Computed values

- FeAsO2Cl (P21/m): r2SCAN+U net magnetic moment μ 0.00 μB/atom
- URbCsSe₃ (C2/c): r2SCAN+rVV10 net magnetic moment μ 0.00 μB/atom
- UGe₃S₆ (P2₁/m): r2SCAN+rVV10 net magnetic moment μ 0.20 μB/atom
- RuAgSr₂O₆ (R3): r2SCAN net magnetic moment μ 0.10 μB/atom
- Cu₂PbTeO₆ (P1): r2SCAN net magnetic moment μ 0.00 μB/atom
- Mn3FeN (Pm-3m): r2SCAN net magnetic moment μ 0.00 μB/atom
- CrCoY₂O₆ (P2₁/c): r2SCAN+U net magnetic moment μ 0.30 μB/atom
- Bi₅InSr₈ (I4̄): r2SCAN+rVV10 net magnetic moment μ 0.14 μB/atom
- Mg₂₃Ce₆P (Fm3̄m): r2SCAN net magnetic moment μ 0.27 μB/atom
- RbWOBr4 (C2/m): r2SCAN+U+rVV10 net magnetic moment μ 0.00 μB/atom
- NaCuCl3 (P-1): r2SCAN+rVV10 net magnetic moment μ 0.00 μB/atom
- GaCoF₅ (C2/c): r2SCAN+U net magnetic moment μ 0.00 μB/atom
- Zn₃Co₂La₄ (P2/m): r2SCAN net magnetic moment μ 0.00 μB/atom
- AuPdFe (I4mm): r2SCAN net magnetic moment μ 1.17 μB/atom
- Mn₂CrAs₃ (P2/m): r2SCAN net magnetic moment μ 1.76 μB/atom
- Pt₂GdSi (Pnma): r2SCAN net magnetic moment μ 1.79 μB/atom
- CoVO3 (P-1): r2SCAN+U net magnetic moment μ 0.00 μB/atom
- SnCo₂LaSb (P4/nmm): r2SCAN net magnetic moment μ 0.00 μB/atom
- Rh₂MgSr₃O₉ (P3̄m1): r2SCAN net magnetic moment μ 0.00 μB/atom
- PtPd₄Cr (Pmmm): r2SCAN net magnetic moment μ 0.00 μB/atom
- Gd(SeO3)Br (Pnma): r2SCAN net magnetic moment μ 0.00 μB/atom
- TaNi9As2 (P4/mmm): r2SCAN net magnetic moment μ 0.16 μB/atom
- V₄SbSe₈ (I4̄m2): r2SCAN net magnetic moment μ 0.60 μB/atom
- Ba5SrAg4 (C2/m): r2SCAN net magnetic moment μ 0.00 μB/atom
- EuSHBr (P6₃mc): r2SCAN+rVV10 net magnetic moment μ 1.75 μB/atom
- RhF4 (Cmmm): r2SCAN+rVV10 net magnetic moment μ 0.00 μB/atom
- InAu₂Ti₃ (P4/mmm): r2SCAN net magnetic moment μ 0.00 μB/atom
- Am₂RbF₈ (C2/m): r2SCAN net magnetic moment μ 0.00 μB/atom
- Ti6FeRu (I4/mmm): r2SCAN net magnetic moment μ 0.00 μB/atom
- MgLaGe (P4/nmm): r2SCAN net magnetic moment μ 0.28 μB/atom
- C₁₆H₂₄Mn₂N₂O₁₀ (P1̄): r2SCAN+rVV10 net magnetic moment μ 0.00 μB/atom
- FeCaBaF₇ (P2/c): r2SCAN+U net magnetic moment μ 0.00 μB/atom